First-principles data

formula, symmetry, system, theory, remark, result
rhombohedral ordered Cd0.8Zn0.2S, R3m, Ge_S center, "r²SCAN, against HSE06's band edges", -, donor level below the CBM 1.15 eV; acceptor ionisation energy (E_A − E_V) 1.46 eV; ionisation energy of the defect's deepest level with respect to the closer band edge 1.05 eV
NaLi6Au5, Immm, -, DFT-r2SCAN, with spin-orbit coupling, E_hull (compound itself excluded from the hull) 32 meV/atom